DFT results

Th₂CrN₄ (space group I4/mmm, No. 139) / PBEsol+DMFT at 600 K, paramagnetic / mass enhancement m*/m from DFT+DMFT 2.01 / linear specific-heat coefficient γ (DMFT, per f.u.) 12.1 mJ/(mol K²) / equal-time local moment from DMFT 2.08 μB / local magnetic moment at long times in dynamical mean-field theory 0.96 μB / band gap of the paramagnetic state from DMFT 0.0 eV